{"formula": "La₅Ir₃", "sg": "No. 130", "xc": "DFT-r2SCAN", "DOS at EF with SOC [per eV per atom]": 0.83, "binding energy per atom relative to free atoms (SOC included) [eV atom⁻¹]": 5.51}
{"formula": "Pt₂InSn", "sg": "No. 59", "xc": "DFT-r2SCAN", "DOS at EF with SOC [per eV per atom]": 0.35}
{"formula": "SbAs2", "sg": "C2/m", "xc": "r2SCAN+rVV10", "DOS at EF with SOC [per eV per atom]": 0.14}
{"formula": "ordered Hf₀.₅Zr₀.₅Rh₂Zn", "sg": "No. 123", "xc": "DFT-r2SCAN", "DOS at EF with SOC [per eV per atom]": 0.16, "binding energy per atom relative to free atoms (SOC included) [eV atom⁻¹]": 5.32}